TaWS2Se2 (space group P3m1, trigonal), under biaxial strain of -3% in the (0001) plane / LDA / DOS within ~0.2 eV of E_F: 0.460 states/eV per atom
PtNi3GeSi3 (space group Pm, monoclinic) / GGA-PBE / DOS within ~0.2 eV of E_F: 0.332 states/eV per atom
Ba2PbSnO6 (space group P4/mmm, tetragonal) / GGA-PBE (remark: doubtful) / DOS within ~0.2 eV of E_F: 0.081 states/eV per atom
V3Fe3Co2 (space group P-4m2, tetragonal), under biaxial strain of -0.5% in the (001) plane / GGA-PBEsol / DOS within ~0.2 eV of E_F: 0.899 states/eV per atom / spin polarization near the Fermi level: 5.54 % / maximum atom-resolved spin moment: 2.254 μ_B / energy relative to the unstrained structure: 0.614 meV per atom / mean biaxial stress (tension positive): -1.581 GPa
InBN2 (space group P-6m2, hexagonal), keeping the GaBN2 lattice / rev-vdW-DF2 / DOS within ~0.2 eV of E_F: 0.201 states/eV per atom / mean Fermi speed: 3.837 10⁵ m/s
NiTa2S4, sheet, on the lattice of LiTa2S4 / PBE+SOC / DOS within ~0.2 eV of E_F: 0.528 states/eV per atom
ZrTi2VSi4 (space group Pmm2, orthorhombic) / GGA-PBE / DOS within ~0.2 eV of E_F: 0.581 states/eV per atom
B2 YZn (space group Pm-3m, cubic) / GGA-PBEsol / DOS within ~0.2 eV of E_F: 1.142 states/eV per atom / mean Fermi speed: 2.914 10⁵ m/s / direction-averaged Drude plasma frequency: 4.159 eV / direction-averaged ρλ: 10.09 10⁻¹⁶ Ω m²
Cu2GaAl2 (space group P3m1), at 6 GPa / LDA (VWN) / DOS within ~0.2 eV of E_F: 0.280 states/eV per atom
white tin (Sn) / r2SCAN+rVV10 / DOS within ~0.2 eV of E_F: 0.434 states/eV per atom / mean Fermi speed: 13.53 10⁵ m/s
NbP (space group Pnma, orthorhombic), keeping the WP lattice / GGA-PBE / DOS within ~0.2 eV of E_F: 0.344 states/eV per atom
W5Mo (space group Cmmm) / rev-vdW-DF2 / DOS within ~0.2 eV of E_F: 0.507 states/eV per atom
YAl2 (space group Fd-3m, cubic), under 2 GPa / WC / DOS within ~0.2 eV of E_F: 0.619 states/eV per atom
MgY4ScRh2 (space group R-3m) / LDA / DOS within ~0.2 eV of E_F: 0.984 states/eV per atom
In2SbBr (space group P-6m2) / PBE+D4 / DOS within ~0.2 eV of E_F: 0.435 states/eV per atom
ordered HgTe0.5S0.5 (space group P4/mmm, tetragonal), keeping the In2TeS lattice / GGA-PBE (remark: doubtful) / DOS within ~0.2 eV of E_F: 0.767 states/eV per atom / mean Fermi speed: 4.503 10⁵ m/s